Simulation summary

Q: What does DD-PBE0 on HSE06 geometries give for the O_{P}-Zn_{Ga} associate in cubic gallium monophosphide (charge -1, spin 1/2, about Cs symmetry, nucleus: P with 4 Ga at 2.36 to 2.37 Å, 6.0 Å from the atom with the most spin, mean of 2 alike) (remark: this charge is never the stable one; the isotropic part lacks core polarization)?
A: The isotropic ³¹P hyperfine coupling constant is 71.2 MHz and the b(³¹P) (A∥ = a + 2b) is 5.10 MHz.

Task: estimate the RPBE//rev-vdW-DF2 result for the dissociation of RuH2(PF3)4* into RuH2(PF3)3* and PF3* on the Al-terminated RuAl(100) slab precovered by C2H5 at 4.3 per nm² (1.61 nm² surface supercell) (remark: the barrier may be too high, as the path starts above the reactants' lowest state).
Answer: apparent activation barrier, referenced to the gas-phase reactant 3.90 eV